First-principles data

According to DFT (r2SCAN), TaV2 in Cmmm (+1.6% uniaxial strain along [100], other dimensions held) has a mean distance to the nearest neighbour of 2.620 Å, a shortest distance from Ta to its first shell of neighbours of 2.676 Å and a longest distance from Ta to its first shell of neighbours of 3.142 Å.
According to hybrid DFT (HSE06), Sr2PtCd3Ga4 in P-4m2 has a formation energy of -0.41 eV/atom.
According to SevenNet-0 (machine-learned potential), CaTl2Se2O8 in R-3m has an elastic constant C44 of 1.22 GPa and a Poisson's ratio (Hill average) of 0.400.
At the r²SCAN+SOC level, FeGa6Ge2 in P-62m (with the lattice vectors of FeAl6Ge2) shows a computed band gap of 0.00 eV.
At the r²SCAN+D3(BJ) level, ZrP2O6F2 in P-3m1 shows an elastic constant C33 of 17.72 GPa, an elastic constant C44 of 25.44 GPa and a Poisson's ratio (Hill average) of 0.201.
At the DFT (r2SCAN) level, La3Ru2Ge3 in C2/m (with the lattice vectors of La3Ru2Sn3) shows a bulk modulus of 42 GPa.
According to EAM (force field), Fe6PtNi in P4/mmm (P4/mmm atomic arrangement with 67% mixed pairs) (remark: doubtful: it relaxed to a cell whose proportions differ from the given one's by over 8%) has an energy relative to the Fm-3m order of -74.24 meV/atom.
At the vdW-DF3-opt2 level, SrIn2As2 in R-3m shows a volume of 28.6 Å³/atom.
According to PET-MAD-S 1.6 (machine-learned potential), Rb2Sc2Sb2S in I4/mmm has a bulk modulus of 29 GPa.
According to DFT-PBEsol, La3CuTiSe7 in P63 (remark: doubtful) has a hole mass (harmonic mean over directions) of 1.573 m_e.
At the AM05 level, CsLuCl2Br2 in R3m (at a pressure of 0.5 GPa) (remark: doubtful) shows an electron effective mass of 1.60 m_e.
According to MS-PBEl, KSmSe2 in R-3m (with the lattice vectors of KSmTe2) has a magnetic moment of 1.25 μB/atom.
At the hybrid DFT (HSE06) level, Ag3InP2O8 in C2/m (+3% (001) biaxial strain) shows a computed smallest direct gap of 3.243 eV, a hole mass (harmonic mean over directions) of 2.126 m_e, an energy relative to the unstrained cell of 7.296 meV/atom and a mean in-plane stress, positive in tension of 3.294 GPa.
At the rSCAN level, Mg4CuGa in I422 shows a density of states within about 0.2 eV of the Fermi level of 0.343 states/eV per atom.
According to DFT-PBEsol, W2RuCo3 in R-3m (on the lattice of Nb2RuCo3) has a magnetic moment of 0.43 μB/atom.
According to DFT-PBEsol, Ti2Si3C5 in I-4m2 (on the lattice of Hf2Si3C5) has a computed smallest direct gap of 0.353 eV.